DFT (r2SCAN) predicts that La2Fe2Si2N (space group C2/m, no. 12) has a Fermi-level DOS projected onto La 5d orbitals (per eV per La atom) of 0.41, a Fermi-level DOS projected onto La 4f orbitals (per eV per La atom) of 0.064, a Fermi-level DOS projected onto Fe 3d orbitals (per eV per Fe atom) of 0.55, a Fermi-level DOS projected onto Si 3p orbitals (per eV per Si atom) of 0.17 and a Fermi-level DOS projected onto N 2p orbitals (per eV per N atom) of 0.076.

DFT (r2SCAN) predicts that RbAcHgO3 (space group P2_1/m, no. 11) has a splitting of the top two valence bands of 0.00 eV.

r2SCAN+rVV10 predicts that C10H21Br2N3 (space group P2_1, no. 4) has an energy above hull (E_hull) of 123 meV atom⁻¹, a crystal binding energy relative to isolated atoms of 4.19 eV atom⁻¹ and a crystal density of 1.64 g/cm3.

DFT (r2SCAN) gives CaZn2Si2 (space group P4/nmm) a mean atoms-in-molecules (AIM) charge on Ca of 1.41 e, a mean atoms-in-molecules (AIM) charge on Zn of -0.03 e and a mean atoms-in-molecules (AIM) charge on Si of -0.67 e.

DFT (r2SCAN) predicts that PaRuPt2 (space group P4/mmm, no. 123) has a Vzz at the Ru nucleus of -7.22 ×10²¹ V/m², a Ru-site field-gradient asymmetry parameter of 0.00, a magnitude of the Ru quadrupole coupling constant of 80.3 MHz and a highest Ru NQR frequency of 24.1 MHz.

DFT (r2SCAN) gives Y4Au3Ge (space group Pmm2) a bulk modulus B of 88 GPa.

DFT (r2SCAN) predicts that ordered Ge0.3125Si0.6875 (space group P1, no. 1) has an average Bader volume of Ge of 22.9 Å³ and an average Bader volume of Si of 20.0 Å³.

r2SCAN+rVV10 predicts that BaTeSe3 (space group Pnma, no. 62) has a formation energy per atom of -1.0 eV atom⁻¹.